Relaxed structures from a DFT study of Sc on Ga's site at the perfect basal screw dislocation in GaN (P63mc)

They can include metastable forms and reference structures, such as a clean host or a free molecule. Learned potentials proposed many of the starting structures, and made any amorphous part.

The defect in the dipole's cell (Ga287N288Sc, charge -2), relaxed in r2SCAN:
576
Lattice="16.6421 -15.5336 1.5917 16.5744 15.5336 -1.592 0 0 12.7345" pbc="T T T"
N 23.268 7.444 -0.682
Ga 10.364 8.087 -0.626
N 12.206 7.452 -0.475
Ga 21.432 8.092 -0.515
N 21.436 10.044 -0.493
Ga 12.214 10.661 -0.484
N 21.427 4.875 -0.409
Ga 12.219 5.5 -0.418
N 17.739 7.458 -0.407
Ga 15.899 8.091 -0.399
N 15.902 10.04 -0.399
Ga 17.741 10.68 -0.394
Ga 21.401 2.922 -0.258
N 15.905 4.865 -0.316
Ga 17.74 5.508 -0.327
N 17.738 12.63 -0.318
Ga 15.9 13.266 -0.291
N 12.206 2.264 -0.186
Ga 15.891 2.915 -0.151
N 17.723 2.274 -0.144
N 15.921 -0.318 0.128
Ga 17.748 0.327 0.095
N 21.403 -0.329 0.16
Ga 12.239 0.318 0.177
Ga 23.215 0.322 0.226
N 3.862 2.276 0.212
Ga 29.74 2.906 0.221
N 17.764 -2.905 0.311
Ga 15.926 -2.268 0.292
N 12.246 -2.919 0.388
Ga 21.447 -2.278 0.391
N 10.431 -0.324 0.376
N 25.995 2.219 0.422
Ga 10.412 -2.267 0.533
Ga 23.301 -4.865 0.635
N 23.277 -2.921 0.585
Ga 7.612 2.902 0.561
N 7.614 4.855 0.612
Ga 26.046 5.49 0.645
N 10.405 -5.5 0.657
N 27.01 -5.493 0.942
Ga 6.702 -4.848 0.941
N 9.431 7.445 0.95
Ga 24.201 8.087 0.888
N 6.691 -2.894 0.966
Ga 27.026 -2.29 1.044
Ga 24.206 2.897 1.029
N 24.216 4.851 0.985
Ga 9.444 5.491 0.964
N 20.501 7.461 1.092
Ga 13.136 8.084 1.125
N 13.143 10.031 1.113
Ga 20.506 10.68 1.115
N 28.862 -2.931 1.213
Ga 4.857 -2.27 1.178
N 27.053 -0.375 1.178
N 9.395 2.249 1.243
N 13.148 4.861 1.198
Ga 20.501 5.512 1.184
N 14.977 7.452 1.193
Ga 18.662 8.095 1.178
N 18.665 10.045 1.188
Ga 14.979 10.675 1.195
Ga 6.648 0.352 1.317
N 18.663 4.872 1.27
Ga 14.982 5.502 1.263
N 14.981 12.623 1.285
Ga 18.662 13.268 1.282
N 4.84 -0.32 1.395
Ga 28.839 0.305 1.429
N 20.469 2.274 1.378
Ga 13.135 2.913 1.396
Ga 18.645 2.922 1.426
N 32.544 -0.319 1.467
Ga 1.154 0.329 1.489
N 14.969 2.271 1.457
N 15.002 -13.264 1.74
N 18.666 -0.318 1.714
Ga 14.997 0.323 1.704
Ga 20.485 0.335 1.711
Ga 18.682 -12.612 1.76
N 13.175 -0.323 1.784
N 28.806 2.258 1.807
Ga 4.797 2.926 1.843
N 18.697 -10.661 1.917
Ga 15.014 -10.033 1.931
N 15.007 -2.909 1.901
Ga 18.684 -2.268 1.894
N 24.15 -0.344 1.901
N 13.18 -10.678 2.004
Ga 20.535 -10.022 2.001
N 15.008 -8.081 1.997
Ga 18.693 -7.44 2.008
N 18.693 -5.49 1.993
Ga 15.007 -4.858 1.992
N 20.521 -2.906 1.99
Ga 13.168 -2.271 1.953
Ga 9.445 0.32 1.959
N 6.591 2.244 2.026
Ga 26.987 2.928 1.999
N 20.532 -8.074 2.092
Ga 13.167 -7.448 2.067
N 13.171 -5.499 2.077
Ga 20.534 -4.858 2.06
N 9.464 -8.09 2.244
N 9.464 -2.907 2.167
Ga 24.201 -2.269 2.183
N 26.996 4.866 2.199
Ga 6.665 5.49 2.192
Ga 24.236 -7.446 2.297
N 24.241 -5.489 2.257
Ga 9.472 -4.856 2.262
N 7.634 -5.493 2.511
Ga 26.075 -4.839 2.519
Ga 7.641 -2.255 2.546
N 23.268 7.447 2.501
N 26.054 -2.873 2.614
N 10.389 4.853 2.596
Ga 23.272 5.493 2.588
Ga 10.365 8.088 2.554
N 12.207 7.452 2.709
Ga 21.432 8.093 2.669
N 21.436 10.045 2.691
Ga 12.215 10.666 2.698
N 3.924 -2.902 2.769
Ga 29.785 -2.272 2.829
N 7.689 -0.313 2.756
N 23.209 2.26 2.758
Ga 10.377 2.908 2.832
N 21.428 4.879 2.775
Ga 12.219 5.501 2.766
N 17.739 7.458 2.776
Ga 15.899 8.091 2.785
N 15.903 10.04 2.785
Ga 17.741 10.681 2.789
Sc 25.965 0.308 2.874
Ga 21.402 2.932 2.929
N 15.906 4.865 2.868
Ga 17.741 5.508 2.857
N 17.739 12.631 2.866
Ga 15.901 13.267 2.893
N 29.795 -0.323 3.005
Ga 3.906 0.34 3.035
N 12.206 2.264 2.998
N 17.725 2.275 3.041
Ga 15.892 2.916 3.034
N 2.082 -0.316 3.054
Ga 31.616 0.323 3.076
N 17.759 -13.258 3.33
Ga 15.928 -12.618 3.344
N 15.923 -0.317 3.314
Ga 17.751 0.329 3.286
N 21.399 -0.324 3.36
Ga 12.239 0.318 3.361
Ga 23.177 0.361 3.372
N 3.862 2.276 3.395
Ga 29.747 2.913 3.404
N 15.939 -10.668 3.509
Ga 17.774 -10.025 3.514
N 17.765 -2.903 3.498
Ga 15.926 -2.267 3.477
N 21.463 -10.656 3.594
Ga 12.255 -10.029 3.618
N 17.771 -8.075 3.593
Ga 15.931 -7.442 3.587
N 15.932 -5.492 3.586
Ga 17.77 -4.854 3.577
N 12.246 -2.918 3.572
Ga 21.447 -2.275 3.583
N 10.431 -0.324 3.559
N 26.022 2.323 3.631
N 12.241 -8.08 3.668
Ga 21.464 -7.443 3.697
N 21.465 -5.49 3.67
Ga 12.243 -4.864 3.674
Ga 10.412 -2.267 3.717
Ga 7.611 2.903 3.745
Ga 10.398 -7.45 3.822
N 10.404 -5.498 3.841
Ga 23.303 -4.848 3.827
N 23.284 -2.893 3.789
N 7.614 4.855 3.794
Ga 26.05 5.493 3.836
N 23.302 -8.088 3.867
N 27.014 -5.491 4.118
Ga 6.701 -4.847 4.124
N 6.691 -2.894 4.149
Ga 9.444 5.492 4.147
N 9.432 7.446 4.131
Ga 24.202 8.087 4.073
Ga 24.223 2.92 4.238
N 24.214 4.871 4.173
Ga 27.047 -2.263 4.267
N 20.502 7.462 4.276
Ga 13.136 8.086 4.309
N 13.142 10.034 4.296
Ga 20.506 10.681 4.299
N 28.87 -2.925 4.396
Ga 4.857 -2.269 4.362
N 9.394 2.249 4.427
N 13.148 4.861 4.381
Ga 14.982 5.503 4.447
Ga 20.503 5.514 4.37
N 14.977 7.453 4.377
Ga 18.663 8.095 4.361
N 18.665 10.045 4.372
Ga 14.979 10.675 4.379
N 27.126 -0.336 4.499
Ga 6.647 0.353 4.5
N 18.665 4.873 4.455
N 14.984 12.623 4.47
Ga 18.662 13.269 4.467
N 4.839 -0.319 4.578
Ga 28.896 0.325 4.639
N 14.969 2.272 4.641
N 20.472 2.278 4.563
Ga 13.135 2.913 4.58
Ga 18.647 2.923 4.611
N 32.545 -0.317 4.651
Ga 1.155 0.33 4.672
N 15.006 -13.262 4.923
Ga 18.682 -12.611 4.942
N 18.677 -0.315 4.903
Ga 14.997 0.323 4.889
Ga 20.498 0.343 4.916
N 13.175 -0.322 4.968
N 28.828 2.274 4.995
Ga 4.797 2.926 5.026
N 18.698 -10.66 5.1
Ga 15.016 -10.03 5.114
N 15.007 -2.908 5.085
Ga 13.168 -2.271 5.137
Ga 18.687 -2.265 5.081
N 24.348 -0.297 5.103
Ga 9.445 0.32 5.142
N 13.181 -10.671 5.186
Ga 20.536 -10.021 5.184
N 15.009 -8.079 5.181
Ga 18.694 -7.438 5.191
N 18.695 -5.488 5.177
Ga 15.008 -4.857 5.176
Ga 20.536 -4.854 5.246
N 20.523 -2.902 5.18
N 6.591 2.244 5.209
Ga 27.002 2.945 5.185
N 20.533 -8.071 5.275
Ga 13.169 -7.443 5.251
N 13.172 -5.496 5.261
N 9.465 -8.086 5.429
N 24.243 -5.492 5.439
Ga 9.472 -4.856 5.446
N 9.464 -2.907 5.35
Ga 24.259 -2.25 5.377
N 27.004 4.883 5.396
Ga 6.664 5.489 5.375
Ga 24.236 -7.447 5.479
N 7.634 -5.492 5.695
Ga 26.081 -4.855 5.7
Ga 7.641 -2.255 5.73
N 23.268 7.451 5.688
Ga 10.366 8.083 5.738
N 26.073 -2.907 5.797
N 10.389 4.853 5.779
Ga 23.273 5.498 5.775
N 7.688 -0.312 5.94
N 23.213 2.251 5.932
Ga 12.219 5.5 5.949
N 12.208 7.45 5.893
Ga 21.432 8.094 5.854
N 21.436 10.046 5.875
Ga 12.212 10.669 5.881
N 3.924 -2.901 5.953
Ga 29.79 -2.269 6.018
Ga 26.107 0.336 6.037
Ga 10.377 2.908 6.015
N 21.431 4.878 5.96
Ga 17.741 5.509 6.041
N 17.739 7.458 5.96
Ga 15.899 8.091 5.969
N 15.903 10.04 5.969
Ga 17.741 10.68 5.974
Ga 21.411 2.927 6.115
N 15.906 4.866 6.052
N 17.74 12.63 6.051
Ga 15.902 13.266 6.079
N 2.082 -0.315 6.239
N 29.821 -0.323 6.211
Ga 3.906 0.34 6.219
N 12.205 2.264 6.181
N 17.724 2.276 6.224
Ga 15.892 2.916 6.217
Ga 31.632 0.325 6.271
N 17.761 -13.258 6.513
Ga 15.931 -12.617 6.528
N 15.926 -0.317 6.498
N 21.466 -0.316 6.535
Ga 12.238 0.318 6.544
Ga 17.753 0.33 6.47
Ga 23.283 0.352 6.569
N 3.862 2.276 6.579
Ga 29.756 2.917 6.59
N 15.94 -10.667 6.692
Ga 17.775 -10.024 6.698
N 17.765 -2.903 6.681
Ga 15.927 -2.267 6.661
N 10.43 -0.324 6.743
N 21.463 -10.656 6.776
Ga 12.26 -10.023 6.805
N 17.772 -8.074 6.777
Ga 15.932 -7.441 6.771
N 15.933 -5.492 6.769
Ga 17.771 -4.853 6.76
N 12.245 -2.918 6.755
Ga 21.467 -2.268 6.763
N 26.015 2.254 6.761
N 12.244 -8.075 6.852
Ga 21.467 -7.441 6.88
N 21.471 -5.488 6.853
Ga 12.243 -4.864 6.859
Ga 10.412 -2.267 6.9
Ga 7.611 2.902 6.928
N 23.302 -8.089 7.05
Ga 10.4 -7.449 7.006
N 10.405 -5.497 7.025
Ga 23.311 -4.843 7.007
N 23.305 -2.885 6.964
N 7.613 4.854 6.978
Ga 26.052 5.499 7.021
N 27.015 -5.499 7.303
Ga 6.701 -4.847 7.308
N 6.691 -2.893 7.333
Ga 9.443 5.489 7.33
N 9.431 7.443 7.315
Ga 24.202 8.09 7.259
Ga 27.027 -2.265 7.432
Ga 24.223 2.902 7.411
N 24.222 4.856 7.355
Ga 4.857 -2.269 7.546
N 20.501 7.462 7.46
Ga 13.135 8.086 7.492
Ga 18.663 8.095 7.545
N 13.14 10.035 7.479
Ga 20.506 10.681 7.484
N 28.86 -2.919 7.577
N 27.059 -0.325 7.621
N 9.394 2.249 7.61
N 13.148 4.86 7.564
N 18.665 4.872 7.638
Ga 14.982 5.503 7.63
Ga 20.502 5.513 7.552
N 14.976 7.453 7.56
N 18.665 10.045 7.556
Ga 14.977 10.675 7.562
Ga 6.647 0.352 7.684
N 20.473 2.274 7.741
N 14.979 12.623 7.653
Ga 18.663 13.268 7.651
N 4.839 -0.319 7.763
N 32.551 -0.319 7.844
Ga 28.866 0.319 7.807
N 14.968 2.271 7.823
Ga 13.134 2.913 7.763
Ga 18.649 2.921 7.793
Ga 1.159 0.329 7.86
N 15.015 -13.26 8.11
Ga 18.683 -12.611 8.127
N 18.692 -0.315 8.079
Ga 14.996 0.323 8.071
Ga 20.522 0.337 8.084
N 13.174 -0.322 8.151
N 28.821 2.265 8.171
Ga 4.797 2.925 8.21
N 18.698 -10.66 8.284
Ga 15.02 -10.029 8.3
N 15.006 -2.909 8.268
Ga 13.168 -2.271 8.32
Ga 18.693 -2.265 8.261
N 24.305 -0.311 8.346
Ga 9.445 0.32 8.326
N 13.186 -10.669 8.372
Ga 20.536 -10.021 8.366
N 15.011 -8.078 8.365
Ga 13.17 -7.444 8.437
Ga 18.695 -7.439 8.374
N 13.172 -5.497 8.446
N 18.697 -5.488 8.36
Ga 15.008 -4.858 8.36
Ga 20.539 -4.854 8.427
N 20.531 -2.902 8.355
N 6.591 2.243 8.393
Ga 26.991 2.907 8.352
N 20.534 -8.072 8.457
N 9.464 -2.907 8.534
N 9.464 -8.083 8.615
N 24.243 -5.494 8.621
Ga 9.472 -4.856 8.63
Ga 24.251 -2.254 8.573
N 26.998 4.853 8.57
Ga 6.664 5.487 8.559
Ga 24.236 -7.449 8.662
N 7.634 -5.49 8.879
Ga 26.08 -4.858 8.881
Ga 7.641 -2.255 8.914
N 23.268 7.445 8.87
Ga 10.366 8.081 8.921
N 26.071 -2.91 8.974
N 10.389 4.852 8.963
Ga 23.273 5.489 8.956
Ga 21.433 8.092 9.037
N 3.924 -2.902 9.137
N 7.688 -0.313 9.124
N 23.201 2.244 9.114
N 21.429 4.876 9.142
Ga 12.219 5.499 9.132
N 12.208 7.449 9.075
N 17.739 7.458 9.143
N 21.436 10.044 9.059
Ga 12.211 10.666 9.066
Ga 29.782 -2.272 9.2
Ga 26.055 0.317 9.199
Ga 10.377 2.907 9.199
N 15.905 4.865 9.235
Ga 17.741 5.508 9.224
Ga 15.899 8.091 9.152
N 15.902 10.04 9.152
Ga 17.741 10.68 9.157
N 17.738 12.63 9.234
Ga 21.404 2.925 9.296
Ga 15.899 13.266 9.261
N 2.084 -0.316 9.425
N 29.795 -0.325 9.382
Ga 3.907 0.34 9.404
N 12.206 2.264 9.365
N 17.723 2.274 9.404
Ga 15.892 2.915 9.399
Ga 31.616 0.322 9.45
Ga 17.755 0.327 9.645
N 17.763 -13.258 9.699
Ga 15.932 -12.617 9.715
N 15.926 -0.318 9.677
N 21.444 -0.322 9.726
Ga 12.238 0.318 9.728
Ga 15.927 -2.267 9.842
Ga 23.254 0.347 9.787
N 3.863 2.276 9.763
Ga 29.745 2.909 9.773
N 15.941 -10.667 9.878
Ga 17.776 -10.025 9.882
Ga 17.771 -4.854 9.942
N 12.245 -2.918 9.939
N 17.765 -2.904 9.859
Ga 21.46 -2.273 9.948
N 10.43 -0.324 9.926
N 26 2.242 9.938
N 21.463 -10.657 9.96
Ga 12.255 -10.034 9.987
N 12.241 -8.083 10.036
N 17.772 -8.075 9.96
Ga 15.932 -7.442 9.956
N 15.933 -5.493 9.953
N 21.467 -5.493 10.036
Ga 12.243 -4.865 10.043
Ga 21.465 -7.445 10.063
N 23.294 -2.899 10.15
Ga 10.412 -2.267 10.084
Ga 7.611 2.902 10.112
N 23.301 -8.092 10.232
Ga 10.399 -7.45 10.192
N 10.405 -5.498 10.21
Ga 23.307 -4.853 10.19
N 7.613 4.855 10.162
Ga 26.05 5.483 10.2
Ga 24.203 8.084 10.44
N 27.014 -5.503 10.486
Ga 6.701 -4.847 10.493
N 6.691 -2.894 10.517
N 24.218 4.85 10.538
Ga 9.444 5.49 10.515
N 9.432 7.444 10.501
Ga 27.021 -2.274 10.61
Ga 24.211 2.897 10.588
N 20.5 7.46 10.643
Ga 4.857 -2.269 10.73
N 13.148 4.861 10.748
Ga 20.501 5.511 10.735
N 14.977 7.452 10.744
Ga 13.135 8.084 10.675
Ga 18.662 8.095 10.728
N 13.14 10.031 10.662
N 18.665 10.045 10.739
Ga 14.977 10.674 10.746
Ga 20.506 10.68 10.667
N 28.856 -2.922 10.762
N 27.041 -0.333 10.77
N 9.395 2.249 10.794
N 18.663 4.872 10.821
Ga 14.982 5.502 10.814
N 14.978 12.623 10.836
Ga 18.662 13.268 10.834
N 4.841 -0.32 10.947
Ga 6.648 0.352 10.868
N 20.465 2.273 10.924
Ga 13.135 2.913 10.947
N 32.544 -0.319 11.022
Ga 1.154 0.329 11.041
Ga 28.849 0.311 10.986
N 14.969 2.271 11.006
Ga 18.644 2.921 10.975
N 15.006 -13.263 11.292
Ga 18.683 -12.612 11.312
N 13.175 -0.323 11.334
N 18.672 -0.318 11.26
Ga 14.998 0.322 11.253
Ga 20.495 0.335 11.264
Ga 18.686 -2.268 11.443
N 28.81 2.257 11.355
Ga 4.798 2.926 11.394
N 18.698 -10.661 11.469
Ga 15.015 -10.032 11.483
N 15.009 -8.081 11.548
N 18.694 -5.491 11.543
Ga 15.008 -4.859 11.543
N 15.007 -2.91 11.451
N 20.52 -2.91 11.535
Ga 13.169 -2.271 11.503
N 24.289 -0.324 11.531
Ga 9.445 0.32 11.51
Ga 26.977 2.888 11.541
N 13.181 -10.676 11.556
Ga 20.535 -10.023 11.551
N 20.533 -8.075 11.641
Ga 13.167 -7.449 11.621
Ga 18.694 -7.441 11.558
N 13.171 -5.5 11.629
Ga 20.534 -4.86 11.609
N 6.592 2.244 11.577
N 9.464 -2.907 11.718
Ga 6.665 5.488 11.744
N 9.465 -8.095 11.797
Ga 24.235 -7.456 11.845
N 24.24 -5.504 11.804
Ga 9.472 -4.856 11.814
Ga 24.241 -2.267 11.754
N 26.991 4.838 11.755
N 7.635 -5.494 12.062
Ga 26.076 -4.865 12.063
Ga 7.641 -2.255 12.098
N 10.389 4.852 12.147
Ga 23.27 5.489 12.138
N 26.062 -2.921 12.151
N 3.924 -2.902 12.321
N 7.689 -0.313 12.308
N 23.193 2.233 12.297
Ga 29.781 -2.274 12.383
Ga 26.044 0.285 12.371
Ga 10.377 2.907 12.383
N 2.082 -0.316 12.606
N 29.793 -0.326 12.559
Ga 3.906 0.34 12.587
Ga 31.613 0.321 12.631
N 17.759 -13.259 12.882
Ga 15.927 -12.619 12.897
N 15.939 -10.669 13.061
N 21.463 -10.656 13.145
Ga 17.774 -10.026 13.066
N 17.77 -8.076 13.144
Ga 15.93 -7.443 13.139
N 15.932 -5.494 13.137
Ga 17.77 -4.855 13.126
Ga 12.248 -10.041 13.171
N 12.239 -8.089 13.22
Ga 21.463 -7.448 13.248
N 21.461 -5.498 13.22
Ga 12.243 -4.865 13.225
N 23.301 -8.09 13.419
Ga 10.398 -7.452 13.373
